Simulation summary

When the band of the antisymmetric deformation of CH3 bonded to Si (6 modes per cell) at the reacting site after the step O-H* + SiMe3(NMe2) → O-SiMe3* + HNMe2 on TiN(111), with a full layer of O in the places of the next N, and H on one O in three (0.9 nm² cell) is calculated with rev-vdW-DF2 (remark: not checked against measurements; an idealized termination; the product may have lower forms), the IR intensity per cell with the field normal to the surface is 11 km/mol.
When an added carbon atom in amorphous Ru80P20 (mean over cells, no tunneling) is calculated with PBEsol + harmonic transition-state theory on rescaled r2SCAN geometries and vibrations (remark: not checked against measurements; for H in metallic glasses such barriers are mostly above the measured ones; a learned potential made the glass; may be off by several orders of magnitude), the log10 of the diffusion coefficient in m²/s at 25 °C is -31.5, the log10 of the diffusion coefficient in m²/s at 100 °C is -26.5 and the log10 of the diffusion coefficient in m²/s at 400 °C is -17.6.
We ran r²SCAN on Ar at a vacancy trap on the Al sublattice of AlSc in Pm-3m (Ar next to 8 Sc and 1 Al) and found that its lowest of the three local vibrational mode energies of Ar (host atoms fixed) is 16 meV, its intermediate ħω of the three localized Ar modes in a rigid host lattice is 21 meV and its highest Ar vibrational frequency ħω in the rigid-lattice approximation is 21 meV.
When the band of the skeletal bend at N bonded to two Ag and two C (mixed with the rock of CH3 bonded to N; one mode per cell) at the reacting site after the step SiMe3(NMe2) → SiMe3* + NMe2* on bare Ag(111) surface (1.2 nm² cell) is calculated with GGA-PBEsol (remark: not checked against measurements; the product may have lower forms), the IR intensity per cell with the field normal to the surface is 0.1 km/mol.
We ran r²SCAN on WC in P-6m2 (WC-type structure, in biaxial tension in (10-10), equal strains in the plane, free along its normal) (remark: not checked against measurements; in r2SCAN an instability sets in before the peak) and found that its ideal biaxial strength (first maximum of the true stress) is 69.5 GPa, its biaxial engineering strain at peak stress is 16 % and its ideal-strength-to-biaxial-modulus ratio is 0.075.
When gaseous Ru(dmae) (name: (2-dimethylaminoethoxo)ruthenium) is calculated with CCSD(T)//ωB97X-D3(BJ) (remark: not checked against measurements; a ground state's spin is unsure; spin-contaminated), the VIE is 5.76 eV, the IE_ad is 5.71 eV and the EA_adiab is 0.58 eV.
When an In atom (bonded to 5 O at 2.08 to 2.29 Å) in In-Zn-O in the amorphous phase (In:Zn at. ratio 2:1) (defect-free, quenched sample 7) is calculated with r2SCAN with semicore states (remark: such values missed their lab check, which had only other elements; a learned potential made the glass), the ¹¹⁵In quadrupole coupling C_Q (eQV_zz/h) is -156 MHz.
When Pd_Si in 4H-silicon carbide in P63mc (4H polytype, charge -2, spin 1, on the hexagonal site of Si, about C3v symmetry, nucleus: Pd with 4 C at 2.09 to 2.14 Å, part of the defect and with the most spin) is calculated with HSE (remark: transition-metal guests' couplings missed their lab check; the ground state is unsure; the orbital term is left out, and may be large), the anisotropic hyperfine parameter b for ¹⁰⁵Pd (A∥ = a + 2b) is 16.2 MHz.